First-principles data

Within r2SCAN, BaZn(BO3)F (space group P-6) is found to have a 2p orbital population per O atom (occupied states) of 5.2, a VBM-referenced center of mass of the occupied O 2p partial DOS of -2.62 eV, a 2p orbital population per F atom (occupied states) of 5.8 and a VBM-referenced center of mass of the occupied F 2p partial DOS of -3.44 eV.
Within r2SCAN, CsMgCl3·6H2O (space group C2/c) is found to have a 3p orbital population per Cl atom (occupied states) of 5.7 and a VBM-referenced center of mass of the occupied Cl 3p partial DOS of -0.44 eV.